Simulation summary

rev-vdW-DF2 gives ML BN atop polar ML CuInP₂Se₆ (√7×√7 on 1×1 cells, rotated by 19°, the polar layer strained to fit, as the polar layer's dipole switches from away from BN to toward it) (remark: not checked against measurements) an energy change per unit area of -0.89 meV/Å^2, a shift of the electrostatic potential in the vacuum above relative to that in the vacuum below of 0.637 V, a ΔVBO (BN VBM − polar-layer VBM) of -0.281 eV and a shift in mean atomic-site electrostatic potential of BN with respect to that of the polar layer of 0.326 V. HSE06-D3(BJ) on r²SCAN+rVV10 geometries predicts that 1L-HfSe₂ on polar 1L-Ga₂Se₃ (α-In₂Se₃ type) (1×1 cell on a 1×1 polar layer, mismatch taken up by the polar layer, as its dipole flips from pointing away from HfSe₂ to pointing at it) (remark: not checked against measurements) has an energy change per unit area of 1.20 meV/Å^2. optB86b-vdW predicts that monolayer H-MoTe2 on a polar monolayer of α-In2Se3-type Ga2S3 (1×1 on 1×1 cells, the polar layer strained to fit, as the polar layer's dipole switches from away from H-MoTe2 to toward it) (remark: not checked against measurements) has an energy change per unit area of 1.76 meV/Å^2, a shift of the electrostatic potential in the vacuum above relative to that in the vacuum below of 2.705 V, a change in the valence band offset (H-MoTe2's edge minus the polar layer's) of -1.256 eV, a change in the conduction band offset (H-MoTe2's edge minus the polar layer's) of -1.150 eV and a change in the mean electrostatic potential at H-MoTe2's atoms relative to the polar layer's of 1.233 V. rev-vdW-DF2 predicts that 1L-ZrSe₂ on polar 1L-Ga₂Se₃ (α-In₂Se₃ type) (1×1 cell on a 1×1 polar layer, mismatch taken up by the polar layer, as its dipole flips from pointing away from ZrSe₂ to pointing at it) (remark: not checked against measurements; rough, as the gap is nearly or fully closed) has an energy change per unit area of 0.66 meV/Å^2, a ΔVBO (ZrSe₂ VBM − polar-layer VBM) of -0.731 eV and a shift in mean atomic-site electrostatic potential of ZrSe₂ with respect to that of the polar layer of 0.737 V. r²SCAN+rVV10 gives 1L-ZrS₂ on polar 1L-Ga₂Se₃ (α-In₂Se₃ type) (1×1 cell on a 1×1 polar layer, mismatch taken up by the polar layer, as its dipole flips from pointing away from ZrS₂ to pointing at it) (remark: not checked against measurements; rough, as the gap is nearly or fully closed) an energy change per unit area of -0.03 meV/Å^2, a ΔVBO (ZrS₂ VBM − polar-layer VBM) of -0.863 eV, a shift in CB offset, ZrS₂ edge minus polar-layer edge of -0.847 eV and a shift in mean atomic-site electrostatic potential of ZrS₂ with respect to that of the polar layer of 0.883 V. rev-vdW-DF2 predicts that monolayer BN on a polar monolayer of CuBiP2Se6 (√7×√7 on 1×1 cells, rotated by 19°, the polar layer strained to fit, as the polar layer's dipole switches from away from BN to toward it) (remark: not checked against measurements) has an energy change per unit area of -0.69 meV/Å^2, a shift of the electrostatic potential in the vacuum above relative to that in the vacuum below of 0.606 V, a ΔVBO (BN VBM − polar-layer VBM) of -0.281 eV, a shift in CB offset, BN edge minus polar-layer edge of -0.359 eV and a shift in mean atomic-site electrostatic potential of BN with respect to that of the polar layer of 0.312 V. rev-vdW-DF2 gives monolayer HfS2 on a polar monolayer of α-In2Se3-type Ga2S3 (1×1 on 1×1 cells, the polar layer strained to fit, as the polar layer's dipole switches from away from HfS2 to toward it) (remark: not checked against measurements) an energy change per unit area of 0.69 meV/Å^2, a shift of the electrostatic potential in the vacuum above relative to that in the vacuum below of 2.745 V and a shift in mean atomic-site electrostatic potential of HfS₂ with respect to that of the polar layer of 1.338 V. optB86b-vdW gives 1L-SnS₂ on polar 1L-Ga₂Se₃ (α-In₂Se₃ type) (1×1 cell on a 1×1 polar layer, mismatch taken up by the polar layer, as its dipole flips from pointing away from SnS₂ to pointing at it) (remark: not checked against measurements; rough, as the gap is nearly or fully closed) an energy change per unit area of -0.55 meV/Å^2, a shift in CB offset, SnS₂ edge minus polar-layer edge of -0.575 eV and a shift in mean atomic-site electrostatic potential of SnS₂ with respect to that of the polar layer of 0.546 V. optB86b-vdW predicts that 1L-WS₂ on polar 1L-Ga₂S₃ (α-In₂Se₃ type) (2×2 on √3×√3 cells, rotated by 30°, the polar layer strained to fit, as the polar layer's dipole switches from away from WS2 to toward it) (remark: not checked against measurements) has an energy change per unit area of 0.65 meV/Å^2, a shift of the electrostatic potential in the vacuum above relative to that in the vacuum below of 2.678 V, a ΔVBO (WS₂ VBM − polar-layer VBM) of -1.305 eV, a shift in CB offset, WS₂ edge minus polar-layer edge of -1.292 eV and a shift in mean atomic-site electrostatic potential of WS₂ with respect to that of the polar layer of 1.295 V. rev-vdW-DF2 gives monolayer H-WTe2 on a polar monolayer of α-In2Se3 (2×2 on √3×√3 cells, rotated by 30°, the polar layer strained to fit, as the polar layer's dipole switches from away from H-WTe2 to toward it) (remark: not checked against measurements; rough, as the gap is nearly or fully closed) an energy change per unit area of 2.05 meV/Å^2, a shift of the electrostatic potential in the vacuum above relative to that in the vacuum below of 1.843 V, a change in the valence band offset (H-WTe2's edge minus the polar layer's) of -0.778 eV, a change in the conduction band offset (H-WTe2's edge minus the polar layer's) of -0.739 eV and a change in the mean electrostatic potential at H-WTe2's atoms relative to the polar layer's of 0.748 V. rev-vdW-DF2 predicts that 1L-MoS₂ on polar 1L-Al₂Se₃ (α-In₂Se₃ type) (2×2 on √3×√3 cells, rotated by 30°, the polar layer strained to fit, as the polar layer's dipole switches from away from MoS2 to toward it) (remark: not checked against measurements) has an energy change per unit area of 0.33 meV/Å^2, a shift of the electrostatic potential in the vacuum above relative to that in the vacuum below of 3.554 V, a shift in CB offset, MoS₂ edge minus polar-layer edge of -2.010 eV and a shift in mean atomic-site electrostatic potential of MoS₂ with respect to that of the polar layer of 1.752 V. HSE06-D3(BJ) on r²SCAN+rVV10 geometries gives 1L-MoSe₂ on polar 1L-Ga₂Se₃ (α-In₂Se₃ type) (2×2 on √3×√3 cells, rotated by 30°, the polar layer strained to fit, as the polar layer's dipole switches from away from MoSe2 to toward it) (remark: not checked against measurements) an energy change per unit area of 1.43 meV/Å^2 and a shift of the electrostatic potential in the vacuum above relative to that in the vacuum below of 2.522 V. HSE06-D3(BJ) on r²SCAN+rVV10 geometries gives ML MoSe₂ atop polar ML CuBiP₂Se₆ (2×2 cell on a 1×1 polar layer, mismatch taken up by the polar layer, as its dipole flips from pointing away from MoSe₂ to pointing at it) (remark: not checked against measurements; probably too large, from the D3 term) an energy change per unit area of -2.74 meV/Å^2. optB86b-vdW gives 1L-WS₂ on polar 1L-Al₂Se₃ (α-In₂Se₃ type) (2×2 on √3×√3 cells, rotated by 30°, the polar layer strained to fit, as the polar layer's dipole switches from away from WS2 to toward it) (remark: not checked against measurements) an energy change per unit area of 0.29 meV/Å^2, a shift of the electrostatic potential in the vacuum above relative to that in the vacuum below of 3.578 V and a shift in mean atomic-site electrostatic potential of WS₂ with respect to that of the polar layer of 1.769 V. r²SCAN+rVV10 predicts that 1L-GaS on polar 1L-Ga₂S₃ (α-In₂Se₃ type) (1×1 cell on a 1×1 polar layer, mismatch taken up by the polar layer, as its dipole flips from pointing away from GaS to pointing at it) (remark: not checked against measurements) has an energy change per unit area of 0.32 meV/Å^2, a shift of the electrostatic potential in the vacuum above relative to that in the vacuum below of 3.179 V and a shift in mean atomic-site electrostatic potential of GaS with respect to that of the polar layer of 1.575 V. HSE06-D3(BJ) on r²SCAN+rVV10 geometries predicts that 1L-WSe₂ on polar 1L-Ga₂Se₃ (α-In₂Se₃ type) (2×2 on √3×√3 cells, rotated by 30°, the polar layer strained to fit, as the polar layer's dipole switches from away from WSe2 to toward it) (remark: not checked against measurements) has an energy change per unit area of 1.42 meV/Å^2.